According to HSE06, a complex of a Cd dopant on a Ga site and an O dopant on a P site in zinc-blende GaP (in its lowest form at each charge) (remark: not checked against measurements) has a relaxation volume in charge state 0 of -8.0 Å3, a dE_f/dε for biaxial strain in the (001) plane, tension positive, q = 0 of 50 meV/%, a strain sensitivity of the defect formation energy under [110] uniaxial tensile stress, signed minimum over orientations (q = 0) of 14 meV/% and a strain derivative of the defect formation energy for uniaxial stress along [110] (tensile strain positive), charge state 0, maximum over defect orientations of 35 meV/%.